Calculated properties

We ran HSE06 on r2SCAN geometries on an O atom (bonded to 2 In and 1 Ga; 2.83 Å from the defect) at an O vacancy holding two H (charge +2; as one H on metal and a hydroxyl; the missing O was bonded to 1 In, 1 Ga and 1 Zn; nearest metals Ga at 1.6 Å, Zn at 2.0 Å, Zn at 3.0 Å, In at 3.0 Å and In at 3.6 Å) in amorphous InGaZnO4 of low density (5.24 g/cm³) (remark: such values missed their lab check; a learned potential made the glass) and found that its ¹⁷O NMR quadrupolar coupling parameter C_Q is 4.75 MHz.